Calculated properties

[DFT-PBEsol] rutile VO2 (P42/mnm), Bi substituting for V, 1 in 8: near-Fermi-level density of states (DOS, window half-width ≈ 0.4 eV) = 0.457 states/eV per atom, DOS spin polarization near EF = 66.53 %, net spin magnetisation per cell = 5.998 μB, largest local spin magnetic moment μ_spin = 1.026 μB
[DFT-PBEsol] Ti-Nb-Ru compound TiNbRu2 (P4/mmm, No. 123): length of lattice vector a = 3.056 Å, lattice constant c = 6.309 Å, calculated density = 9.661 g/cm^3, mean nearest-neighbour distance = 2.651 Å, shortest interatomic distance = 2.625 Å
[SevenNet-0 (machine-learned potential)] Cu2InAlO4 (C2/m) (remark: without LO-TO splitting): ω_max(Γ) = 671 cm-1
[LAK] Zr2N (zirconium nitride) (P4_2/mnm, No. 136), O atom occupying a N lattice site (O_N), sublattice concentration 1/8 (remark: doubtful: it includes the strain energy of another functional's geometry): energy of substitution = -1.8 eV
[DFT-PBEsol] Mn-Au compound MnAu2 (I4/mmm, No. 139), (0 0 1) face, 8.6-Å-thick slab: calculated energy band gap = 0.0 eV
[PBE+D3(BJ)] In2Ga2Se3Te (P3m1), neutral Ga vacancy (site 2 of 2), under -3% of biaxial strain in the (0001) plane (on the ordered crystal's own axes), 32-atom cell (remark: doubtful): net spin magnetisation per cell = 0.087 μB, largest local spin magnetic moment μ_spin = 0.012 μB
[DFT-r2SCAN] As2In3P (I-4m2, No. 119), (1 0 0) face, 8.5-Å-thick slab: mean nearest-neighbour distance = 2.581 Å, film thickness (nucleus to nucleus) = 7.016 Å, shortest interatomic distance = 2.525 Å
[DFT-PBE] Al2NP (P3m1) (remark: doubtful): single-crystal elastic constant C44 = 52.10 GPa, ν_VRH = 0.280, empirically estimated Vickers hardness = 8.692 GPa, polycrystalline longitudinal elastic wave velocity vl = 8.357 km/s, transverse sound velocity vt of the polycrystalline aggregate = 4.623 km/s, θD from the mean sound velocity = 618.4 K